First-principles data

| compound | space group | case | functional | remark | result |
|---|---|---|---|---|---|
| clinopyroxene magnesium metagermanate | - | native Ge interstitial | r²SCAN with HSE06 band edges | further charges may be stable | E(2+/4+) - E_VBM 1.74 eV; E_CBM - E(2+/4+) 2.85 eV; E(0/2+) - E_VBM 3.07 eV; E_CBM - E(0/2+) 1.52 eV |
| digallium trisulfide | Imm2, orthorhombic | Ga-on-S antisite, Wyckoff 4d, x = 0, y = 0.33, z = 0.24 | r²SCAN with HSE06 band edges | further charges may be stable | E(-/+) - E_VBM 1.03 eV; E_CBM - E(-/+) 1.55 eV; E(2-/-) - E_VBM 2.52 eV; E_CBM - E(2-/-) 0.06 eV |
| B-tantalum(V) oxide | - | N interstitial defect | DD-RSH-CAM | - | E(-/0) - E_VBM 3.78 eV; E_CBM - E(-/0) 1.93 eV; E(3-/-) - E_VBM 4.55 eV; E_CBM - E(3-/-) 1.16 eV |
| CuP2Se | Pbca, orthorhombic | N dopant on a Se site | r²SCAN+rVV10 with HSE06 band edges | - | E(-/0) - E_VBM 0.74 eV; E_CBM - E(-/0) 0.72 eV |
| monoclinic hafnium dioxide | P21/c, monoclinic | complex of a Mg dopant on a Hf site and a S dopant on an O site | HSE06 hybrid DFT | - | E(0/2+) - E_VBM 2.53 eV; E_CBM - E(0/2+) 3.16 eV; E(2-/0) - E_VBM 2.60 eV; E_CBM - E(2-/0) 3.09 eV |
| Sr3GaN3 | P63/m, hexagonal | Li dopant on a Sr site | r²SCAN with HSE06 band edges | - | E(-/0) - E_VBM 0.60 eV; E_CBM - E(-/0) 0.83 eV |
| CuAlSeS | I212121, orthorhombic | Mg dopant on a Cu site | HSE06 hybrid DFT | - | E(-/+) - E_VBM 2.43 eV; E_CBM - E(-/+) 0.20 eV |
| monoclinic ZrO2 | P21/c | Si on Zr's site next to interstitial F | HSE06 hybrid DFT | Si_Zr–F_i(+1) can rearrange into a lower defect; the host may rearrange around Si_Zr–F_i(0); Si_Zr–F_i can rearrange into a lower defect; the host may rearrange around Si_Zr–F_i(+1) | E(0/+) - E_VBM 0.47 eV; E_CBM - E(0/+) 4.74 eV |
| BaSnF6 | R-3 | Al on Sn's site | DD-RSH-CAM | further charges may be stable | E(-/0) - E_VBM 4.51 eV; E_CBM - E(-/0) 7.28 eV |
| WO3 | Pbcn | F on O's site, site 8d at 0.22 0.49 0.01 | r²SCAN with HSE06 band edges | further charges may be stable | E(0/+) - E_VBM 2.88 eV; E_CBM - E(0/+) 0.00 eV |
| MgGa4O7 | C2/c, monoclinic | native O interstitial | HSE06 hybrid DFT | - | E(+/2+) - E_VBM 0.54 eV; E_CBM - E(+/2+) 3.97 eV; E(0/+) - E_VBM 1.78 eV; E_CBM - E(0/+) 2.73 eV; E(-/0) - E_VBM 2.85 eV; E_CBM - E(-/0) 1.66 eV |
| ordered Hf0.5Zr0.5O2 | Pc, monoclinic | complex of a La dopant on a Hf site and a La dopant on a Zr site, ordered alloy phase | PBE0 | the host may rearrange around La_Hf–La_Zr(+2); the host may rearrange around La_Hf–La_Zr(+1) | E(+/2+) - E_VBM 0.90 eV |
| Rb2AgAs3Se6 | P21/c | As vacancy, site 4e at 0.39 0.16 0.51 | HSE06 hybrid DFT | - | E(-/+) - E_VBM 0.98 eV; E_CBM - E(-/+) 1.16 eV; E(3-/-) - E_VBM 1.59 eV; E_CBM - E(3-/-) 0.55 eV |
| SrCuInS3 | P21/m, monoclinic | H interstitial defect | r²SCAN with HSE06 band edges | - | E(0/+) - E_VBM 1.30 eV; E_CBM - E(0/+) 0.37 eV; E(-/0) - E_VBM 1.38 eV; E_CBM - E(-/0) 0.28 eV |
| La4Al2O9 | P21/c, monoclinic | Mg dopant on an Al site, 4e Wyckoff site, (x, y, z) = (0.15, 0.19, 0.62) | HSE06 hybrid DFT | further charges may be stable | E(0/+) - E_VBM 0.58 eV; E_CBM - E(0/+) 5.13 eV; E(-/0) - E_VBM 0.71 eV; E_CBM - E(-/0) 5.01 eV |
| cristobalite-type BPO4 | I-4 | C on O's site | HSE06 hybrid DFT | - | E(+/2+) - E_VBM 2.13 eV; E_CBM - E(+/2+) 7.39 eV; E(0/+) - E_VBM 3.07 eV; E_CBM - E(0/+) 6.44 eV; E(-/0) - E_VBM 5.45 eV; E_CBM - E(-/0) 4.06 eV |